clean (111) facet of Cu, reaction Ru(tmm)(CO)3 → Ru(tmm)(CO)2* + CO* (Ru(tmm)(CO)3 = tricarbonyl(trimethylenemethane)ruthenium) at a full inhibitor layer of butyltrihydroxysilane (bound by Si(nBu)(OH)3 → SiC4H11O3* + ½ H2; 5.4 per nm²), 10 Pa gas pressure, 1.48 nm² cell
functional: transition-state theory on rev-vdW-DF2//r2SCAN+rVV10
remark: not checked against measurements; a surface atom is drawn up, over an unknown barrier; from a constrained structure, not a true saddle; its electronic state is in doubt; the final products' energy is unknown; the reference layer relaxed to a lower form; with estimated vibrations
log10(r_net / s⁻¹) per site at 150 °C, competing reactions neglected: -42.4
log10(r_net / s⁻¹) per site at 250 °C, competing reactions neglected: -34.5
log10(r_net / s⁻¹) per site at 350 °C, competing reactions neglected: -29.1

clean (110) facet of Mo, reaction [C4H7O]* + MoF6 → F* + [C4H7O]MoF5* at a full inhibitor layer of butanal (bound by butanal → C4H7O* + ½ H2; 5.9 per nm²), less one molecule per cell,, 10 Pa gas pressure, 1.54 nm² cell
functional: transition-state theory on r2SCAN+rVV10
remark: not checked against measurements; from a constrained structure, not a true saddle; the adsorbed precursor is ionized, so this holds only at about one per cell; the product can fall back, so it assumes a further step that takes 1 s; with estimated vibrations
log10(r_net / s⁻¹) per site at 250 °C, competing reactions neglected: -0.2
log10(r_net / s⁻¹) per site at 400 °C, competing reactions neglected: -0.4
log10(r_net / s⁻¹) per site at 550 °C, competing reactions neglected: -2.0

clean (0001) facet of Ru, reaction CoCp2 → C10H9Co* + H* (by C-H scission; CoCp2 = bis(cyclopentadienyl)cobalt) at a full inhibitor layer of aniline (bound by aniline → C6H6N* + ½ H2; 1.9 per nm²), less one molecule per cell,, 10 Pa gas pressure, 1.57 nm² cell
functional: transition-state theory on rev-vdW-DF2//r2SCAN+rVV10
remark: not checked against measurements; assumes that the H is carried off; with estimated vibrations
log10(r_net / s⁻¹) per site at 150 °C, competing reactions neglected: 4.3
log10(r_net / s⁻¹) per site at 250 °C, competing reactions neglected: 4.2
log10(r_net / s⁻¹) per site at 350 °C, competing reactions neglected: 4.2

amorphous Al₂O₃ with adsorbed O-Mo(PhEt)(PhEt·H)* (OH density 7.2 per nm²) from the addition of bis(ethylbenzene)molybdenum to O-H* with no gas-phase byproduct, reaction Mo(PhEt)(PhEt·H)* + H2 → MoH(PhEt)* + PhEt·H2, 10 Pa gas pressure, 2.22 nm² cell
functional: transition-state theory on HSE06-D3(BJ)//r2SCAN+rVV10
remark: not checked against measurements; a lower path may exist; a spin crossing wasn't calculated; a structure isn't fully relaxed; an unconfirmed saddle; its electronic state is in doubt; one patch of a glass that a learned potential made; the saddle may be that of another motion; the slab has a lower form; with estimated vibrations
log10(r_net / s⁻¹) per site at 150 °C, competing reactions neglected: -12.9
log10(r_net / s⁻¹) per site at 250 °C, competing reactions neglected: -8.9
log10(r_net / s⁻¹) per site at 350 °C, competing reactions neglected: -6.5
log10(r_net / s⁻¹) per site at 450 °C, competing reactions neglected: -4.9

hydroxylated rutile SnO₂(110) (4.7 terminal and 4.7 bridging OH per nm²), reaction O-[C3H9Si]* + Ru(EtCp)2 → O-Ru(EtCp)* + [C3H9Si]EtCp (Ru(EtCp)2 = bis(ethylcyclopentadienyl)ruthenium) at a full inhibitor layer of (dimethylamino)trimethylsilane (bound by SiMe3(NMe2) + H* → SiC3H9* + C2H7N; 2.3 per nm²), 10 Pa gas pressure, 1.29 nm² cell
functional: transition-state theory on HSE06-D3(BJ)//r2SCAN+rVV10
remark: not checked against measurements; from a constrained structure, not a true saddle; sensitive to the slab's thickness; the final products' energy is unknown; with estimated vibrations
log10(r_net / s⁻¹) per site at 150 °C, competing reactions neglected: -68.3
log10(r_net / s⁻¹) per site at 250 °C, competing reactions neglected: -55.2
log10(r_net / s⁻¹) per site at 350 °C, competing reactions neglected: -46.4

bare β-Mo2N(001), reaction MoCl5 → MoCl4* + Cl*, 10 Pa gas pressure, 1.44 nm² cell
functional: transition-state theory on optB88-vdW//r2SCAN+rVV10
remark: r2SCAN+rVV10 missed its lab check on sticking probabilities; its electronic state is in doubt; r2SCAN+rVV10's magnetism here may be an artefact; the slab has a lower form
log10(r_net / s⁻¹) per site at 150 °C, competing reactions neglected: 4.2
log10(r_net / s⁻¹) per site at 250 °C, competing reactions neglected: 4.0
log10(r_net / s⁻¹) per site at 350 °C, competing reactions neglected: 3.7
log10(r_net / s⁻¹) per site at 450 °C, competing reactions neglected: 3.3

H-terminated Si₀.₅Ge₀.₅(100)-(2×1) (one H per dimer atom), reaction Si-H* + Ru(dmbd)(CO)3 → Si-Ru(CO)3(dmbd·H)* (Ru(dmbd)(CO)3 = tricarbonyl(2,3-dimethylbutadiene)ruthenium), 10 Pa gas pressure, 1.22 nm² cell
functional: transition-state theory on rev-vdW-DF2//r2SCAN+rVV10
remark: this method missed its lab check on sticking probabilities; one random arrangement of the alloy; the product can fall back, so it assumes a further step that takes 1 s; the saddle may be that of another motion; with estimated vibrations
log10(r_net / s⁻¹) per site at 150 °C, competing reactions neglected: -13.0
log10(r_net / s⁻¹) per site at 250 °C, competing reactions neglected: -13.0
log10(r_net / s⁻¹) per site at 350 °C, competing reactions neglected: -13.1
log10(r_net / s⁻¹) per site at 450 °C, competing reactions neglected: -13.2

Si(100)-(2×1) with H-Si-Si-H surface dimers (one H per dimer atom), reaction SnCl4 → SnCl3* + Cl*, 10 Pa gas pressure, 1.18 nm² cell
functional: transition-state theory on optB88-vdW//r2SCAN+rVV10
remark: r2SCAN+rVV10 missed its lab check on sticking probabilities; an approximate top, which may be no true saddle; the product can fall back, so it assumes a further step that takes 1 s; with estimated vibrations
log10(r_net / s⁻¹) per site at 150 °C, competing reactions neglected: -7.7
log10(r_net / s⁻¹) per site at 250 °C, competing reactions neglected: -6.1
log10(r_net / s⁻¹) per site at 350 °C, competing reactions neglected: -5.1
log10(r_net / s⁻¹) per site at 450 °C, competing reactions neglected: -5.6

SiOCH model surface of methylated a-SiO₂ (2.8 Si-CH₃/nm², 1.4 OH/nm²), reaction Ru(tmm)(CO)3 → Ru(tmm)(CO)2* + CO (Ru(tmm)(CO)3 = tricarbonyl(trimethylenemethane)ruthenium) at a full inhibitor layer of (tert-butyl)(dimethylamino)dimethylsilane (bound by SiMe2(tBu)(NMe2) + H* → SiC6H15* + C2H7N; 0.7 per nm²), 10 Pa gas pressure, 1.45 nm² cell
functional: transition-state theory on HSE06-D3(BJ)//r2SCAN+rVV10
remark: not checked against measurements; a spectator ligand has slipped on or left its metal; from a constrained structure, not a true saddle; one patch of a glass that a learned potential made; the constraint may raise the top; the slab may have a lower form; the true top may be higher; with estimated vibrations
log10(r_net / s⁻¹) per site at 150 °C, competing reactions neglected: -22.4
log10(r_net / s⁻¹) per site at 250 °C, competing reactions neglected: -18.2
log10(r_net / s⁻¹) per site at 350 °C, competing reactions neglected: -15.4

bare W(110), reaction WF6 → WF5* + F* at a full inhibitor layer of bis(dimethylamino)dimethylsilane (bound by SiMe2(NMe2)2 → SiC4H12N* + C2H6N*; 1.3 per nm²), 1.48 nm² cell, gas at 10 Pa
functional: transition-state theory on rev-vdW-DF2//r2SCAN+rVV10
remark: not checked against measurements; from a constrained structure, not a true saddle; other bonds change too; the inhibitors move aside, over an unknown barrier; the top may be a constrained point on the way into the layer; with estimated vibrations
log10(r_net / s⁻¹) per site at 250 °C, competing reactions neglected: -6.3
log10(r_net / s⁻¹) per site at 400 °C, competing reactions neglected: -4.8
log10(r_net / s⁻¹) per site at 550 °C, competing reactions neglected: -3.8

clean (111) facet of Ir, reaction [C4H9S]* + HfCl4 → Cl* + [C4H9S]HfCl3 at a full inhibitor layer of butanethiol (bound by BuSH → C4H9S* + ½ H2; 5.7 per nm²), less one molecule per cell,, 10 Pa gas pressure, 1.59 nm² cell
functional: transition-state theory on optB88-vdW//r2SCAN+rVV10
remark: not checked against measurements; from a constrained structure, not a true saddle; the separated products may be too high; the top may be a constrained point on the way into the layer; with estimated vibrations
log10(r_net / s⁻¹) per site at 150 °C, competing reactions neglected: -10.2
log10(r_net / s⁻¹) per site at 250 °C, competing reactions neglected: -8.3
log10(r_net / s⁻¹) per site at 350 °C, competing reactions neglected: -6.9

bare C54-TiSi2(001), reaction Hf(NMe2)4 → C8H23HfN4* + H* (by C-H scission; Hf(NMe2)4 = tetrakis(dimethylamido)hafnium) at a full inhibitor layer of butanethiol (bound by BuSH → C4H9S* + H*; 5.1 per nm²), 1.57 nm² cell, gas at 10 Pa
functional: transition-state theory on r2SCAN+rVV10
remark: not checked against measurements; a higher saddle may lie on the way; a product has no bond to the surface, and might desorb; an unconfirmed saddle; assumes that the H is carried off; the slab has a lower form; with estimated vibrations
log10(r_net / s⁻¹) per site at 150 °C, competing reactions neglected: -38.8
log10(r_net / s⁻¹) per site at 250 °C, competing reactions neglected: -32.8
log10(r_net / s⁻¹) per site at 350 °C, competing reactions neglected: -28.7

β-Si₃N₄(0001) slab with coverages of 6.0 nm⁻² for Si-H and 6.0 nm⁻² for NH, reaction Si-H* + MoF6 → Si-F* + MoHF5, 10 Pa gas pressure, 1.50 nm² cell
functional: transition-state theory on r2SCAN+rVV10
remark: this method missed its lab check on sticking probabilities; includes a rearrangement of the surface; the adsorbed molecule has a nearly broken bond
log10(r_net / s⁻¹) per site at 150 °C, competing reactions neglected: -13.6
log10(r_net / s⁻¹) per site at 250 °C, competing reactions neglected: -8.9
log10(r_net / s⁻¹) per site at 350 °C, competing reactions neglected: -5.6
log10(r_net / s⁻¹) per site at 450 °C, competing reactions neglected: -3.3

clean (100) surface of TiN, reaction InMe3 → InMe2* + Me* (InMe3 = trimethylindium) at a full inhibitor layer of aniline (bound by aniline → C6H6N* + ½ H2; 4.5 per nm²), less one molecule per cell,, 10 Pa gas pressure, 1.78 nm² cell
functional: transition-state theory on rev-vdW-DF2//r2SCAN+rVV10
remark: not checked against measurements; its electronic state is in doubt; the product can fall back, so it assumes a further step that takes 1 s; with estimated vibrations
log10(r_net / s⁻¹) per site at 150 °C, competing reactions neglected: -15.0
log10(r_net / s⁻¹) per site at 250 °C, competing reactions neglected: -14.9
log10(r_net / s⁻¹) per site at 350 °C, competing reactions neglected: -14.8

clean (110) surface of NiAl, reaction MoO2Cl2 → MoOCl2* + O* at a full inhibitor layer of butanethiol (bound by BuSH → C4H9S* + ½ H2; 6.5 per nm²), 10 Pa gas pressure, 0.92 nm² cell
functional: transition-state theory on rev-vdW-DF2//r2SCAN+rVV10
remark: not checked against measurements; from a constrained structure, not a true saddle; includes a rearrangement of the surface; the inhibitors move aside, over an unknown barrier; the product can fall back, so it assumes a further step that takes 1 s; the top may be a constrained point on the way into the layer; with estimated vibrations
log10(r_net / s⁻¹) per site at 250 °C, competing reactions neglected: -15.4
log10(r_net / s⁻¹) per site at 400 °C, competing reactions neglected: -14.9
log10(r_net / s⁻¹) per site at 550 °C, competing reactions neglected: -14.7

amorphous MoO3 with 4.1 OH per nm² (a model of molybdenum's native oxide), carrying the product of O-H* + Ru(EtCp)(dmpd) → O-Ru(EtCp)* + Hdmpd, reaction Ru(EtCp)* + H2 → RuH* + EtCpH, 10 Pa gas pressure, 1.46 nm² cell
functional: transition-state theory on optB88-vdW//r2SCAN+rVV10
remark: not checked against measurements; from a constrained structure, not a true saddle; one patch of a glass that a learned potential made; the precursor's own reaction is doubtful; with estimated vibrations
log10(r_net / s⁻¹) per site at 150 °C, competing reactions neglected: -19.6
log10(r_net / s⁻¹) per site at 250 °C, competing reactions neglected: -14.4
log10(r_net / s⁻¹) per site at 350 °C, competing reactions neglected: -10.9
log10(r_net / s⁻¹) per site at 450 °C, competing reactions neglected: -8.4

amorphous HfO2 with 6.7 OH per nm², reaction O-[C3H9Si]* + InCp → O-In* + [C3H9Si]C5H5 (InCp = (cyclopentadienyl)indium) at a full inhibitor layer of (dimethylamino)trimethylsilane (bound by SiMe3(NMe2) + H* → SiC3H9* + C2H7N; 2.5 per nm²), 1.19 nm² cell, gas at 10 Pa
functional: transition-state theory on rev-vdW-DF2//r2SCAN+rVV10
remark: not checked against measurements; a higher saddle may lie on the way; from a constrained structure, not a true saddle; one patch of a glass that a learned potential made; with estimated vibrations
log10(r_net / s⁻¹) per site at 150 °C, competing reactions neglected: -26.2
log10(r_net / s⁻¹) per site at 250 °C, competing reactions neglected: -21.1
log10(r_net / s⁻¹) per site at 350 °C, competing reactions neglected: -17.6

w-CoO(0001) with a bridging OH density of 5.7 × 10¹⁴ cm⁻² (Co native oxide model), reaction O-H* + Ru(tmm)(CO)3 → O-Ru(CO)3(tmm·H)* (Ru(tmm)(CO)3 = tricarbonyl(trimethylenemethane)ruthenium) at a full inhibitor layer of butanethiol (bound by BuSH + OH* → C4H9S* + H2O; 5.7 per nm²), less one molecule per cell,, 10 Pa gas pressure, 1.40 nm² cell
functional: transition-state theory on optB88-vdW//r2SCAN+rVV10
remark: not checked against measurements; a higher saddle may lie on the way; from a constrained structure, not a true saddle; other bonds change too; this method nearly closes the oxide's gap; with estimated vibrations
log10(r_net / s⁻¹) per site at 150 °C, competing reactions neglected: -31.6
log10(r_net / s⁻¹) per site at 250 °C, competing reactions neglected: -25.7
log10(r_net / s⁻¹) per site at 350 °C, competing reactions neglected: -22.2

amorphous Ta₂O₅ at an OH density of 4.7 per nm² on which Mo(C₆H₆)₂ has bound as O-Mo(C₆H₆)(C₆H₆·H)* by taking H from a surface O-H*, reaction Mo(C6H6)(C6H6·H)* + H2 → Mo(C6H6·H)(H2)* + C6H6 (with the co-reactant's H-H bond parted), 10 Pa gas pressure, 1.27 nm² cell
functional: transition-state theory on ωB97M-V//r2SCAN+rVV10
remark: not checked against measurements; a lower path may exist; from a constrained structure, not a true saddle; one patch of a glass that a learned potential made; the slab has a lower form; with estimated vibrations
log10(r_net / s⁻¹) per site at 150 °C, competing reactions neglected: -9.7
log10(r_net / s⁻¹) per site at 250 °C, competing reactions neglected: -6.6
log10(r_net / s⁻¹) per site at 350 °C, competing reactions neglected: -4.6
log10(r_net / s⁻¹) per site at 450 °C, competing reactions neglected: -3.3

amorphous WO₃ with an OH density of 4.1 nm⁻², as a model of native W oxide, reaction O-[C5H13O2Si]* + MoCl5 → O-MoCl4* + [C5H13O2Si]Cl at a full inhibitor layer of trimethoxy(propyl)silane (bound by Si(nPr)(OMe)3 + H* → SiC5H13O2* + CH4O; 2.0 per nm²), less one molecule per cell,, 10 Pa gas pressure, 1.46 nm² cell
functional: transition-state theory on r2SCAN+rVV10
remark: not checked against measurements; an unconfirmed saddle; one patch of a glass that a learned potential made; the separated products may be too high; with estimated vibrations
log10(r_net / s⁻¹) per site at 250 °C, competing reactions neglected: -6.1
log10(r_net / s⁻¹) per site at 400 °C, competing reactions neglected: -4.8
log10(r_net / s⁻¹) per site at 550 °C, competing reactions neglected: -4.0

AlN(0001), with NH2 on three in four of the top Al atoms and NH3 on the rest, carrying the product of N-H* + Ru(EtCp)(NC4H4) → N-Ru(EtCp)* + pyrrole, reaction Ru(EtCp)* + H2 → RuH(EtCp)* + H* (with that H on an atom that held the fragment), 10 Pa gas pressure, 1.00 nm² cell
functional: transition-state theory on r2SCAN+rVV10
remark: not checked against measurements; the polar slab has an unscreened field; the precursor's own reaction is doubtful; the product can fall back, so it assumes a further step that takes 1 s
log10(r_net / s⁻¹) per site at 150 °C, competing reactions neglected: -10.8
log10(r_net / s⁻¹) per site at 250 °C, competing reactions neglected: -10.9
log10(r_net / s⁻¹) per site at 350 °C, competing reactions neglected: -10.9
log10(r_net / s⁻¹) per site at 450 °C, competing reactions neglected: -10.9

Cu native-oxide surrogate, Cu₂O(100) with 5.6 bridging OH per square nanometer, reaction O-H* + HfCl4 → O-HfCl3* + HCl at a full inhibitor layer of bis(dimethylamino)dimethylsilane (bound by SiMe2(NMe2)2 + H* → SiC4H12N* + C2H7N; 1.4 per nm²), less one molecule per cell,, 10 Pa gas pressure, 1.43 nm² cell
functional: transition-state theory on r2SCAN+rVV10
remark: not checked against measurements; from a constrained structure, not a true saddle; the true top may be higher; with estimated vibrations
log10(r_net / s⁻¹) per site at 150 °C, competing reactions neglected: 4.1
log10(r_net / s⁻¹) per site at 250 °C, competing reactions neglected: 4.1
log10(r_net / s⁻¹) per site at 350 °C, competing reactions neglected: 4.1

(0001) facet of wurtzite-type ZnO bearing 5.6 bridging hydroxyl (OH) groups per square nanometer, reaction HfCp(NMe2)3 → Hf(C5H5)(NMe2)2* + NMe2* (HfCp(NMe2)3 = (cyclopentadienyl)tris(dimethylamido)hafnium), 10 Pa gas pressure, 1.08 nm² cell
functional: transition-state theory on rev-vdW-DF2//r2SCAN+rVV10
remark: this method missed its lab check on sticking probabilities; a lower, reacted state exists; includes a rearrangement of the surface; the adsorbed molecule has a nearly broken bond; the polar slab has an unscreened field; the product can fall back, so it assumes a further step that takes 1 s; the saddle may be that of another motion; with estimated vibrations
log10(r_net / s⁻¹) per site at 150 °C, competing reactions neglected: 1.5
log10(r_net / s⁻¹) per site at 250 °C, competing reactions neglected: -0.9
log10(r_net / s⁻¹) per site at 350 °C, competing reactions neglected: -3.9
log10(r_net / s⁻¹) per site at 450 °C, competing reactions neglected: -6.0

clean (111) facet of Pt, reaction Ru(tmm)(CO)3 → Ru(tmm)(CO)2* + CO* (Ru(tmm)(CO)3 = tricarbonyl(trimethylenemethane)ruthenium) at a full inhibitor layer of pyridine (bound by pyridine → C5H4N* + ½ H2; 4.2 per nm²), less one molecule per cell,, 10 Pa gas pressure, 1.67 nm² cell
functional: transition-state theory on r2SCAN+rVV10
remark: not checked against measurements; from a constrained structure, not a true saddle; the inhibitors move aside, over an unknown barrier; the product can fall back, so it assumes a further step that takes 1 s; the top may be a constrained point on the way into the layer; with estimated vibrations
log10(r_net / s⁻¹) per site at 150 °C, competing reactions neglected: 0.1
log10(r_net / s⁻¹) per site at 250 °C, competing reactions neglected: -0.5
log10(r_net / s⁻¹) per site at 350 °C, competing reactions neglected: -2.2